DFT results

Compound & Case & Theory & Remark & log10 θ$_{eq}$ of the intact molecule at 250 °C, neglecting reactions \\
\hline
bare W(110) surface & tetrakis(dimethylamido)hafnium adsorbed on a full inhibitor layer of 1,3-diisopropylimidazol-2-ylidene (bound by IiPr → C9H15N2* + ½ H2; 1.3 per nm²), less one molecule per cell,, 1.48 nm² cell, gas at 10 Pa & transition-state theory on optB88-vdW//r²SCAN+rVV10 & not checked against measurements; its electronic state is in doubt; with estimated vibrations & 0.0 \\
bare Ru(0001) surface & (cyclopentadienyl)tris(dimethylamido)hafnium adsorbed on a full inhibitor layer of butylamine (bound by BuNH2 → C4H10N* + ½ H2; 2.5 per nm²), 1.57 nm² cell, gas at 10 Pa & transition-state theory on r²SCAN+rVV10 & not checked against measurements; with estimated vibrations & -7.6 \\
a-SiO$_{2}$ with an OH site density of 4.1 sites/nm² & tetrakis(dimethylamido)hafnium adsorbed on a full inhibitor layer of butyltrihydroxysilane (bound by Si(nBu)(OH)3 + H* → SiC4H11O2* + H2O; 2.8 per nm²), less one molecule per cell,, 1.45 nm² cell, gas at 10 Pa & transition-state theory on rev-vdW-DF2//r²SCAN+rVV10 & not checked against measurements; a better pose may have been missed; one patch of a glass that a learned potential made; the slab has a lower form; with estimated vibrations & -10.4 \\
amorphous WO$_{3}$ with 4.1 OH/nm² (model of the native oxide on W) & (cyclopentadienyl)tris(dimethylamido)hafnium adsorbed, 1.46 nm² cell, gas at 10 Pa & transition-state theory on optB88-vdW//r²SCAN+rVV10 & not checked against measurements; one patch of a glass that a learned potential made & -1.3 \\
a-TiO$_{2}$ with an OH site density of 4.1 sites/nm² & HfCl4 adsorbed on a full inhibitor layer of 3-hexyne (bound by hexyne + H* → C6H11*; 2.7 per nm²), 1.46 nm² cell, gas at 10 Pa & transition-state theory on optB88-vdW//r²SCAN+rVV10 & not checked against measurements; one patch of a glass that a learned potential made; with estimated vibrations & 0.0 \\
pristine TiN(100) & bis(ethylcyclopentadienyl)ruthenium adsorbed on a full inhibitor layer of butylphosphonic acid (bound by BuPO3H2 → PC4H10O3* + ½ H2; 5.6 per nm²), 1.78 nm² cell, gas at 10 Pa & transition-state theory on optB88-vdW//r²SCAN+rVV10 & not checked against measurements; its electronic state is in doubt; with estimated vibrations & -9.5 \\
bare Mo(110) & tetrakis(dimethylamido)hafnium adsorbed on a full inhibitor layer of butanal (bound by butanal → C4H7O* + ½ H2; 5.9 per nm²), less one molecule per cell,, 1.54 nm² cell, gas at 10 Pa & transition-state theory on optB88-vdW//r²SCAN+rVV10 & not checked against measurements; with estimated vibrations & -7.0 \\
amorphous Si$_{3}$N$_{4}$ with surface densities of 4.3 NH$_{2}$ and 4.3 NH per nm² & H2 adsorbed on a full inhibitor layer of CF3COOH (bound by CF3COOH + NH2* → C2O2F3* + NH3; 3.4 per nm²), 1.16 nm² cell, gas at 10 Pa & transition-state theory on HSE06-D3(BJ)//r²SCAN+rVV10 & r2SCAN+rVV10 missed its lab check on layers' densities and losses; one patch of a glass that a learned potential made; the slab has a lower form & -7.1 \\
a-HfO$_{2}$ with an OH site density of 6.7 sites/nm² & iodoethane adsorbed, 1.19 nm² cell, gas at 10 Pa & transition-state theory on r²SCAN+rVV10 & not checked against measurements; one patch of a glass that a learned potential made & -5.0 \\
bare Cu(111) surface & H2O adsorbed on a full inhibitor layer of iodoethane (bound by EtI → C2H5* + I*; 2.7 per nm²), 1.48 nm² cell, gas at 10 Pa & transition-state theory on r²SCAN+rVV10 & this method missed its lab check on layers' densities and losses & -10.4 \\